Crystal & Symmetry & Theory & Result \\
\hline
monoclinic Ac$_{5}$SbSe$_{4}$ & No. 12 & r2SCAN+rVV10 & heat of formation -2.04 eV/atom \\
Li9Zn9Pb2 & I-4 & r²SCAN & heat of formation -0.23 eV/atom \\
Cr5B3 & I4/mcm & r²SCAN & shear modulus of elasticity 214 GPa; modulus of elasticity 523 GPa \\
orthorhombic Eu$_{2}$HN$_{3}$Ti & No. 71 & r²SCAN & net spin moment 1.71 Bohr magnetons per atom \\
orthorhombic CoCuNa$_{4}$S$_{4}$ & No. 23 & r²SCAN & atomic volume 19.8 A^3/atom \\
cubic AsCo$_{2}$Fe & No. 225 & r²SCAN & density 8.60 g/cm3; cohesive energy of the solid 4.28 eV/atom; electronic DOS g(E$_{F}$) 0.74 per eV per atom \\
tetragonal Hf$_{2}$Pd & No. 139 & r²SCAN & compression modulus 144 GPa \\
Pd3S4Br2 & C2/m & DD-r2SCANH with spin-orbit coupling & energy by which the lowest direct gap exceeds the band gap with the DD-r2SCANH functional 0.30 eV \\
hexagonal Be$_{2}$Rh$_{3}$Sr & No. 191 & r²SCAN & density 7.79 g/cm3; formation energy with respect to competing phases 34 meV per atom; cohesive energy of the solid 4.75 eV/atom; electronic DOS g(E$_{F}$) 0.42 per eV per atom \\
orthorhombic CrRb$_{2}$SnTe$_{4}$ & No. 23 & r²SCAN & density 4.79 g/cm3; formation energy with respect to competing phases 87 meV per atom; cohesive energy of the solid 2.85 eV/atom \\
ScIrSi & Pnma & GGA-PBE & atomic volume 16.1 A^3/atom \\
tetragonal PtRh$_{2}$Zr$_{6}$ & No. 97 & r²SCAN & computed band-gap energy 0.00 eV \\
tetragonal F$_{4}$Fe$_{2}$O & No. 121 & r2SCAN+U & computed band-gap energy 3.77 eV \\
cubic BaBiO$_{6}$SrTa & No. 216 & HSE & computed band-gap energy 3.53 eV \\
Hf2W2SiH5 & P4/nmm & r²SCAN & atomic volume 9.8 A^3/atom \\
orthorhombic B$_{3}$CNb$_{2}$Ta$_{2}$ & No. 63 & GGA-PBE & density 10.73 g/cm3; formation energy with respect to competing phases 19 meV per atom; cohesive energy of the solid 7.85 eV/atom; electronic DOS g(E$_{F}$) 0.36 per eV per atom \\